Computed values

1. orthorhombic CdHg₂Te₃ (space group No. 36): r2SCAN+rVV10 energy relative to the composition-weighted average of CdTe and HgTe in their P63mc forms 4.306 meV/atom